DFT results

Calculations on SrCuAs (P-6m2) with r²SCAN-L yield an electronic density of states near the Fermi level (within about 0.2 eV) of 0.206 states/eV per atom and a ⟨v_F⟩ of 3.257 10⁵ m/s.
Calculations on Hf2ZrC3 (I4/mmm) with DFT-LDA yield an electronic density of states near the Fermi level (within about 0.2 eV) of 0.143 states/eV per atom.
With HISS, we obtain for Ti5Rh4Pd(110) (P4/mmm) (slab thickness = 8.2 Å) an electronic density of states near the Fermi level (within about 0.2 eV) of 0.587 states/eV per atom.
Calculations on the (101) surface of Ca4PtAu (P4/mmm) (4.0 Å film) with r2SCAN meta-GGA yield an electronic density of states near the Fermi level (within about 0.2 eV) of 0.679 states/eV per atom.
Calculations on NbW2Mo (F-43m) with TASK yield an electronic density of states near the Fermi level (within about 0.2 eV) of 0.404 states/eV per atom and a ⟨v_F⟩ of 8.161 10⁵ m/s.
With BEEF-vdW, we obtain for the (110) surface of Co3Pt5 (P4/mmm) (5.7 Å film) an electronic density of states near the Fermi level (within about 0.2 eV) of 1.355 states/eV per atom, a spin polarization near the Fermi level of -50.47 % and a maximum site-projected spin moment of 2.076 μ_B.
Calculations on Ga2Sn2Bi (P4/mbm) with DFT (PBEsol) yield an electronic density of states near the Fermi level (within about 0.2 eV) of 0.493 states/eV per atom.
With DFT-LDA, we obtain for a thin (101)-oriented layer of Ti4PtZn (~9 Å thick, outermost Ti replaced by Hf) an electronic density of states near the Fermi level (within about 0.2 eV) of 0.924 states/eV per atom.
Calculations on HfZrZn4 (Immm) with r2SCAN meta-GGA yield an electronic density of states near the Fermi level (within about 0.2 eV) of 0.595 states/eV per atom.
Calculations on a thin (110)-oriented layer of Fe2CuAl3 (~8 Å thick, outermost Cu replaced by Mn) with HSE06 hybrid DFT yield an electronic density of states near the Fermi level (within about 0.2 eV) of 0.209 states/eV per atom, a spin polarization near the Fermi level of 3.26 % and a maximum site-projected spin moment of 3.972 μ_B.
Calculations on the (10-10) surface of Sc3Rh4Zn (R-3m) (6.4 Å film) with r²SCAN+SOC yield an electronic density of states near the Fermi level (within about 0.2 eV) of 0.444 states/eV per atom.
With HSE06 hybrid DFT, we obtain for Cr2ZrS4(001) (C2/m) (slab thickness = 16.2 Å) an electronic density of states near the Fermi level (within about 0.2 eV) of 0.249 states/eV per atom, a spin polarization near the Fermi level of 47.72 % and a maximum site-projected spin moment of 3.277 μ_B.
Calculations on MgTi2Nb(110) (P4/mmm) (slab thickness = 7.0 Å) with r2SCAN meta-GGA yield an electronic density of states near the Fermi level (within about 0.2 eV) of 1.497 states/eV per atom.
With r2SCAN meta-GGA, we obtain for Y4Co4Ga(010) (C2/m) (slab thickness = 4.0 Å) (remark: doubtful) an electronic density of states near the Fermi level (within about 0.2 eV) of 1.110 states/eV per atom.
Calculations on V5WRu4 (P4/mmm) with MVS yield an electronic density of states near the Fermi level (within about 0.2 eV) of 1.158 states/eV per atom.
With r²SCAN+SOC, we obtain for Y5SbBi4 (Immm) an electronic density of states near the Fermi level (within about 0.2 eV) of 0.143 states/eV per atom.